DFT results

Q: What does r²SCAN+rVV10 give for K adatom on free-standing graphene with a divacancy having 4 edge C atoms substituted by O (adsorbed state, 70-atom supercell of the sheet)?
A: The adatom-side work function is 2.75 eV.

Q: What does PBEsol on rescaled r²SCAN geometries give for a suspended 1.01 nm diameter [100]-oriented nanowire of TaAs in I4_1md (Ta8As8 per period, 16 atoms in total) (remark: this method missed its lab check on elements' work functions; partly reconstructed from the ideal cut)?
A: The workfunction ϕ is 4.32 eV.

Task: estimate the PBEsol on rescaled r²SCAN geometries result for a freestanding (111) thin film (t = 3.1 nm) of Cu in Fm-3m (slab of 15 atomic layers, ordered H adlayer (9 atoms/nm²) on the top surface) (remark: this method missed its lab check on elements' work functions).
Answer: (Φ_top + Φ_bottom)/2 4.92 eV

Q: What does PBEsol on rescaled r²SCAN geometries give for a freestanding (110) thin film (t = 0.63 nm) of RuAl in Pm-3m (slab of 3 atomic layers, ordered H adlayer (7.9 atoms/nm²) on the top surface) (remark: this method missed its lab check on elements' work functions)?
A: The (Φ_top + Φ_bottom)/2 is 4.87 eV.

Q: What does r²SCAN+rVV10 give for a pseudomorphic Os overlayer on Au(100) (2-layer film)?
A: The vacuum level relative to the Fermi level is 5.27 eV, the shortest distance between the first layer and substrate Au atoms is 2.92 Å, the Bader atomic charge averaged over the first layer is 0.18 e, the magnitude of the topmost atomic layer's Hirshfeld magnetic moment per atom (spin only) is 0.42 μ_B and the surface d-band center vs. E_F, top layer is -1.69 eV.

Q: What does rev-vdW-DF2 give for an adlayer of MeCp on Al/Sc-terminated Al3Sc(111) (simulation cell of 1.16 nm² in the surface plane) (remark: the surface itself rearranges)?
A: The work function for an areal density of 3.4 adsorbates per nm² is 3.43 eV and the q_Bader per adsorbate (average, 3.4 nm⁻²) is -0.78 e.

Task: estimate the rev-vdW-DF2 result for CHC on Mo(321) (simulation cell of 1.11 nm² in the surface plane).
Answer: work function for an areal density of 0.9 adsorbates per nm² 4.43 eV, q_Bader per adsorbate (average, 0.9 nm⁻²) -1.43 e, work function for an areal density of 2.7 adsorbates per nm² 4.40 eV, q_Bader per adsorbate (average, 2.7 nm⁻²) -1.43 e, work function for an areal density of 3.6 adsorbates per nm² 4.42 eV and q_Bader per adsorbate (average, 3.6 nm⁻²) -1.41 e

Task: estimate the PBEsol on rescaled r²SCAN geometries result for a free-standing 1.15 nm thick (111) film of Ta in Im-3m (12 atomic layers) (remark: this method missed its lab check on elements' work functions).
Answer: workfunction ϕ 3.99 eV